formula	symmetry	theory	V/N [Å^3/atom]
Li5Te4I	I4/mmm	r2SCAN+rVV10	23.8